Calculated properties

Formula, Space group, Case, Functional, Result
ordered Ga0.75Al0.25P0.75As0.25, "P3m1, no. 156", -, DFT-HSE06, calculated widest gap near the Fermi level 1.938 eV; calculated gap between filled and empty levels 1.938 eV
SnPt2S2Se4, C2, "sheet, 2 layers", HSE06@PBE, ionization potential 6.26 eV